We ran ωB97X-D3(BJ) on the TS of the protolysis SiBr2(OH)2(g) + H2O(g) → SiBr(OH)3(g) + HBr(g) (along the singlet reaction coordinate) and found that its forming H–Br bond length is 1.94 Å and its MBO of the forming H–Br bond is 0.31.